First-principles data

AsTe5 (Cmmm, No. 65) was studied in r2SCAN+rVV10, where its density equals 6.55 g/cm³, its energy above competing phases equals 84 meV/atom, its cohesive energy equals 2.52 eV/atom and its states at Fermi level equals 0.49 per eV per atom.

Within r²SCAN, Sm3NiAl3Si2 (P-62m) is found to have a density of 6.05 g/cm³ and a states at Fermi level of 0.474 per eV per atom.

Within r²SCAN, Ba3MoN4 (Pbca, No. 61) is found to have a density of 5.44 g/cm³, an energy above competing phases of -62 meV/atom and a cohesive energy of 4.95 eV/atom.

SbAsO5 (C2) was studied in r2SCAN+rVV10, where its density equals 6.31 g/cm³, its energy above competing phases equals 125 meV/atom and its cohesive energy equals 4.18 eV/atom.

bismuthyl nitrate (P2_1/m, No. 11) was studied in optB86b-vdW, where its density equals 5.01 g/cm³ and its energy above competing phases equals 48 meV/atom. In experiments on BiO(NO3) (phase not stated), the density is 4.928 g/cm³.

Within r2SCAN+U+rVV10, La5W2O12 (C2/m, No. 12) is found to have a density of 7.20 g/cm³ and an energy above competing phases of 23 meV/atom.

Within r²SCAN, Ti2WSi6 (C222, No. 21) is found to have a density of 6.04 g/cm³, a cohesive energy of 5.50 eV/atom and a states at Fermi level of 0.251 per eV per atom.

PbHf7O16 (P1, No. 1) was studied in r²SCAN, where its density equals 10.46 g/cm³, its energy above competing phases equals 33 meV/atom and its cohesive energy equals 7.28 eV/atom.

Within r²SCAN, Zn75In4Cr25N104 (P1, No. 1) (nonmagnetic calculation) is found to have a density of 5.66 g/cm³ and a cohesive energy of 3.63 eV/atom.

Within r²SCAN, IrBi2 (Pa-3, No. 205) is found to have a density of 13.58 g/cm³, an energy above competing phases of 113 meV/atom, a cohesive energy of 3.84 eV/atom and a states at Fermi level of 0.92 per eV per atom.

Within r2SCAN+U+rVV10, Mn(SO4)2 (P-3) is found to have a density of 3.21 g/cm³ and an energy above competing phases of 24 meV/atom.

Bi4Sc11MoS24 (Pm, No. 6) was studied in r²SCAN, where its density equals 4.37 g/cm³, its energy above competing phases equals 73 meV/atom and its cohesive energy equals 4.84 eV/atom.

Within GGA-PBEsol, Ta4VSi3 (I4/mcm, No. 140) is found to have a density of 11.93 g/cm³, an energy above competing phases of 34 meV/atom and a states at Fermi level of 0.45 per eV per atom.

Within r²SCAN, Sr6Cr2Ge3WO18 (P-3m1, No. 164) is found to have a density of 6.37 g/cm³, an energy above competing phases of 40 meV/atom and a cohesive energy of 5.61 eV/atom.

Ga8C3N4 (R-3m, No. 166) was studied in r²SCAN, where its density equals 6.02 g/cm³, its energy above competing phases equals 293 meV/atom, its cohesive energy equals 4.37 eV/atom and its states at Fermi level equals 0.08 per eV per atom.

Hf3Ti3N5 (C2/m) was studied in r²SCAN, where its density equals 9.77 g/cm³, its energy above competing phases equals 60 meV/atom, its cohesive energy equals 6.95 eV/atom and its states at Fermi level equals 0.48 per eV per atom.